Simulation summary

Calculations on solid Sr(C14H23)2(thf) (C14H23 has SMILES CC(C)c1cc(C(C)C)c(C(C)C)[cH-]1) (molecular crystal, space group C2/c, 2 formula units per primitive cell) with rev-vdW-DF2 (remark: this method missed its lab check on differences between like compounds) yield a ΔZPVE (solid → vapor) of -5.8 kJ mol⁻¹.
Calculations on solid Cr(C8H11N)(CO)3 (C8H11N has SMILES CN(C)c1ccccc1) (P1̄ molecular crystal with 4 formula units in the primitive unit cell) with rev-vdW-DF2 (remark: this method missed its lab check on differences between like compounds) yield a ΔZPVE (solid → vapor) of -4.7 kJ mol⁻¹.
Calculations on solid OsF6 (molecular crystal, space group Pnma, 4 formula units per primitive cell) with rev-vdW-DF2 (remark: this method missed its lab check on differences between like compounds; the crystal's electronic state is unsure; a free molecule's electronic state is unsure) yield a ΔZPVE (solid → vapor) of -4.1 kJ mol⁻¹.